CCSD(T)//ωB97X-D3(BJ) predicts that gaseous Al(dmae) (name: (2-dimethylaminoethoxo)aluminium) (remark: not checked against measurements) has a vertical ionization energy of 7.21 eV and a first adiabatic ionization energy of 6.80 eV. r²SCAN-D4//ωB97X-D3(BJ) predicts that gaseous Ru(cod)(CO) (name: carbonyl(1,5-cyclooctadiene)ruthenium) (remark: not checked against measurements) has a vertical ionization energy of 6.79 eV, a first adiabatic ionization energy of 6.33 eV, an EA_v of 0.66 eV, an adiabatic electron affinity E_ea of 0.96 eV and an anion vertical detachment energy of 1.25 eV. PBE0-D3(BJ)//ωB97X-D3(BJ) predicts that gaseous Ga(OH)2 (name: dihydroxogallium) (remark: not checked against measurements) has a vertical ionization energy of 8.81 eV, a first adiabatic ionization energy of 7.80 eV, an EA_v of 1.49 eV, an adiabatic electron affinity E_ea of 1.95 eV and an anion vertical detachment energy of 2.38 eV. ωB97M-V//ωB97X-D3(BJ) gives gaseous SnH3(NEt2) (name: (diethylamido)trihydridotin) (remark: not checked against measurements) a vertical ionization energy of 7.86 eV and a first adiabatic ionization energy of 7.28 eV.